Q: What does r2SCAN+rVV10 give for the reaction O-H* + Ru(EtCp)2 → O-Ru(EtCp)* + EtCpH (Ru(EtCp)2 = bis(ethylcyclopentadienyl)ruthenium) at a full inhibitor layer of acetylacetone (enol) (bound by Hacac → C5H7O2* + H*; 0.7 per nm²) on amorphous SiO2 with 4.1 OH per nm² (1.45 nm² cell) (remark: one patch of a glass that a learned potential made; the slab has a lower form)?
A: The Bader charge on the reacting O atom in the transition state is -1.45 e, the Bader charge on the reacting H atom in the transition state is 0.47 e, the Bader charge on the reacting Ru atom in the transition state is 0.73 e and the Bader charge on the reacting C atom in the transition state is -0.20 e.